vdW-DF3-opt1 gives the (001) face of Ruddlesden-Popper Rb$_3$Cd$_2$Cl$_7$ (13.1-Å-thick slab) an EA of 3.73 eV. LDA gives a neutral $\mathrm{V_{Ni}}$ center (site 3 of 4) in Mg3 Ni8 Sn1 in Cm, no. 8 (36-atom supercell, elemental reference states) (remark: doubtful: it includes the strain energy of another functional's geometry) a defect formation enthalpy ΔH$_f$ of 1.45 eV. PBEsol gives the (001) face of Ge6 Ir4 La1 in I$\bar{4}$2m, no. 121 (4.5-Å-thick slab) a density of states N(E) averaged over approximately E$_F$ ± 0.2 eV of 0.459 states/eV per atom. HSE06 gives ordered NbW$_{0.5}$Mo$_{1.5}$ in Cmmm, no. 65 a density of states N(E) averaged over approximately E$_F$ ± 0.4 eV of 0.450 states/eV per atom. r²SCAN predicts that Ca2 N2 Rh2 Si1 Sn1 in P2$_1$/m, no. 11 has an atomic volume of 17.5 A^3/atom. HSE12s gives a neutral $\mathrm{V_{Sn}}$ center in Mg1 Sc2 Sn1 in P4/mmm, no. 123 (32-atom simulation cell) a density of states N(E) averaged over approximately E$_F$ ± 0.4 eV of 0.859 states/eV per atom. r2SCAN+D3(BJ) predicts that a $\mathrm{Br_{Te}}$ center in S2 Se5 Te1 Zr4 in P3m1, no. 156 (1 in every 4 substituted) has a unit-cell parameter a of 3.768 Å, a c of 24.68 Å, an average bond length at the dopant site (3 nearest neighbors) of 2.794 Å and a lattice volume change on a per-atom basis of -0.586 %. SevenNet-0 (machine-learned potential) gives a $\mathrm{Ga_{Si}}$ center in andalusite (Al$_2$SiO$_5$) (1 in every 4 substituted) a substitution energy E$_{sub}$ of 4.58 eV. PBEsol+SOC predicts that the (11$\bar{2}$0) face of K1 O2 Pr1 in R$\bar{3}$m, no. 166 (3.6-Å-thick slab) has a work function of 1.63 eV. PBEsol predicts that the (001) face of ordered RhAs$_{0.5}$Sb$_{0.5}$ in P2$_1$/c, no. 14 (11.5-Å-thick slab) has a work function of 4.73 eV. PBEsol gives a neutral Zr-on-Pt antisite in Zr2PtGa3 in P63/mmc (36-atom cell) a density of states N(E) averaged over approximately E$_F$ ± 0.4 eV of 0.782 states/eV per atom. PET-OMAD-S (machine-learned potential) gives Au1 Te4 Y5 in I4/m, no. 87 an incompressibility of 61 GPa. r²SCAN gives Pb substituting for Ga in Hf4GaC2Se in P-6m2 (1 in 4) a density of states N(E) averaged over approximately E$_F$ ± 0.4 eV of 0.227 states/eV per atom. PBEsol predicts that a neutral $\mathrm{Hf_{Ti}}$ center (site 1 of 4) in Hf1 N6 Ti4 Zr1 in P3m1, no. 156 (48-atom simulation cell) has a density of states N(E) averaged over approximately E$_F$ ± 0.4 eV of 0.382 states/eV per atom. WC gives the (11$\bar{2}$0) face of La1 Rb1 S2 in R$\bar{3}$m, no. 166 (8.5-Å-thick slab) an EA of 1.58 eV. HSE06 predicts that Si substituting for Ge in HfTi2GeO8 in Pmm2 (1 in 4) has a calculated width of the largest electronic gap close to E$_F$ of 3.374 eV and a calculated E$_{gap}$ (HOMO-LUMO) of 3.374 eV. vdW-DF-cx gives an isolated sheet of Nb2 S10 Sn3 in C2/m, no. 12 (2L) an EA of 5.76 eV. PET-OMat-S (machine-learned potential) predicts that Hf2Zr4CoIn2 in Amm2 has an incompressibility of 97 GPa. SevenNet-0 (machine-learned potential) predicts that Ag1 Sn1 Y1 in P6$_3$mc, no. 186 has an atomic volume of 24.2 A^3/atom. HSE06 predicts that Ca1 Li4 Sc3 in Cmmm, no. 65 has a calculated band-gap energy of 0.00 eV. HSE06 predicts that Zn substituting for Ga (site 1 of 3) in Ca2Pt3InGa4 in C222 (1 in 12) has a density of states N(E) averaged over approximately E$_F$ ± 0.4 eV of 0.370 states/eV per atom. PBEsol predicts that a neutral $\mathrm{V_{Ba}}$ center in Au1 Ba1 Mg2 Zn1 in I4mm, no. 107 (25-atom supercell, elemental reference states) has a defect formation enthalpy ΔH$_f$ of 2.81 eV. HSE06 predicts that I substituting for Se in RuAsSe in P21/c (1 in 12) has a calculated width of the largest electronic gap close to E$_F$ of 0.626 eV and a calculated E$_{gap}$ (HOMO-LUMO) of 0.000 eV. PBEsol predicts that a slab model of the (100) surface of Ag1 Cu2 Mg1 (~10 Å slab cut parallel to {110} of the tetragonal parent structure, with Pd occupying the outermost Ag sites) has a mean nearest-neighbor separation of 2.623 Å, a vertical height h between the lowest and highest atoms of 8.047 Å and a substituent–host nearest-neighbor distance in the film of 2.615 Å. HSE06 gives Bi1 Mn1 Se3 in P2$_1$/m, no. 11 a total magnetic moment per atom of 0.76 μB/atom. r²SCAN gives Si substituting for Ga (next to 1 As and 3 P) in In4Ga2P3As3 in Pm (1 in 4) a calculated width of the largest electronic gap close to E$_F$ of 0.252 eV and a calculated E$_{gap}$ (HOMO-LUMO) of 0.000 eV. PBEsol gives a (11-20) film of MgYPt4Al2 (about 9 Å thick (on the ordered crystal's own axes), with Cd for the outermost Mg) a density of states N(E) averaged over approximately E$_F$ ± 0.2 eV of 0.448 states/eV per atom. LDA gives As8 Mo1 Nb2 Ta1 in Pm, no. 6 (remark: doubtful: it includes the strain energy of another functional's geometry) a mixing enthalpy with respect to P2/m TaNbAs$_4$ and P2/m NbMoAs$_4$ of 7.264 meV/atom. LDA predicts that a $\mathrm{Pb_{Co}}$ center in C15 NbCo$_2$ (1 in every 16 substituted) has a density of states N(E) averaged over approximately E$_F$ ± 0.4 eV of 1.482 states/eV per atom. OFR2 predicts that Pb substituting for Ag in LaAgO in P4/nmm (1 in 8) (remark: doubtful: it includes the strain energy of another functional's geometry) has a substitution energy E$_{sub}$ of -0.40 eV. LDA predicts that Al1 In3 N2 P2 in Cm, no. 8 has a calculated band-gap energy of 0.00 eV. optB88-vdW gives the (001) surface of CaIrGa4 in Pmma (13.8 Å film) (remark: doubtful: it includes the strain energy of another functional's geometry) a γ$_{surf}$ of 1.04 J/m2.